Crystal  System  Functional  Average nearest-neighbor distance [angstrom]  out-of-plane distance between the outermost atoms [angstrom]  Unit-cell parameter a [angstrom]  O–neighbour distance averaged over the 4 closest atoms [angstrom]  S–neighbour distance averaged over the 4 closest atoms [angstrom]
Pb4S3O  nanosheet  DFT-PBE  2.612  2.433  6.852  2.506  2.787